Calculated properties

monoclinic Ti3SnO8 [C2/m], -1.2% biaxial strain in the (001) plane | PBE | hole eff. mass (directional harmonic avg.) 2.654 m_e
hexagonal LaZn5 [P6/mmm], -0.8% biaxial strain in the (0001) plane | PBEsol | lattice parameter along the a axis 5.310 Å | lattice parameter c 4.219 Å | density ρ 7.507 g cm⁻³ | mean distance to the closest neighbouring atom 2.684 Å | shortest Zn–neighbor distance in the first coordination shell 2.608 Å | d_max from Zn to its first coordination shell 2.655 Å; vs experiment: unstrained LaZn5 (CaCu5 type, P6/mmm): a = 5.427, c = 4.225 Å
CaMgSi [Pnma], +2.4% uniaxial strain along [001] | PET-OMat-S+D3(BJ) (machine-learned potential) | energy difference ΔE with respect to the unstrained lattice 3.139 meV per atom | tension-positive uniaxial stress 1.878 GPa
tetragonal AgCuAu [I4mm], at 16 GPa | PBE | density of states N(E) averaged over approximately EF ± 0.2 eV 0.265 states/eV per atom | mean carrier speed at the Fermi energy 10.62 10⁵ m/s
HfTi2MoN4 [P3m1], at 1.5 GPa | SCAN | density of states N(E) averaged over approximately EF ± 0.2 eV 0.541 states/eV per atom
Ni4TiSiO8 [F-43m] | PBE+U | lattice parameter along the a axis 8.272 Å
cubic Cu3AgBr4 [P-43m], +2% biaxial strain in the (001) plane | PBE | theoretical energy band gap 0.35 eV
monoclinic Ge8S2Se5Te [Pm], -1% uniaxial strain along [100] | rev-vdW-DF2 | d_max from Te to its first coordination shell 2.789 Å | mean transverse strain ε_trans 0.325 %
orthorhombic Fe2Pt3Ni3 [Pmm2] | PBEsol | magnetic moment per atom 1.19 μB/atom
PtCu [Cmmm], at 12 GPa | PBE | atomic volume 13.5 Å³ per atom
rhombohedral AlPt [R-3m] | PBEsol | density ρ 12.51 g cm⁻³ | mean distance to the closest neighbouring atom 2.626 Å | lattice parameter along the a axis 2.900 Å | lattice parameter c 12.13 Å | average of the 12 shortest interatomic distances from the Al site 2.763 Å; vs experiment: AlPt (P213): density = 12.8 g/cm³ (X-ray)
monoclinic PdNiGe2 [P2_1/m] | LAK | density of states N(E) averaged over approximately EF ± 0.2 eV 0.340 states/eV per atom